| compound | symmetry | method | result |
|---|---|---|---|
| KCeFeSe3 | Cmcm | r2SCAN+rVV10 | net magnetic moment μ 0.00 μB per atom |
| C₈H₁₂CaN₂O₈ | P2₁/c | r2SCAN+rVV10 | valence-band separation Ev1 − Ev2 0.00 eV |